## Ta-site Si in amorphous Ta39Al14N47, sample mean, one value per site
PBEsol on r2SCAN geometries results
remark: not checked against measurements; a learned potential made the glass; some hops don't start from their lowest state; sites were chosen for an easy hop of the host's atom
activation barrier for a jump into an adjacent vacant Ta site: 0.64 eV

## Ta-site Sb in amorphous Ta39Al14N47, sample mean, one value per site
PBEsol on r2SCAN geometries results
remark: not checked against measurements; a learned potential made the glass; some hops don't start from their lowest state; sites were chosen for an easy hop of the host's atom
activation barrier for a jump into an adjacent vacant Ta site: 0.97 eV

## Ta-site K in amorphous TaB2, sample mean, one value per site
PBEsol on r2SCAN geometries results
remark: not checked against measurements; a learned potential made the glass; only 2 sites gave a value; sites were chosen for an easy hop of the host's atom
activation barrier for a jump into an adjacent vacant Ta site: 0.90 eV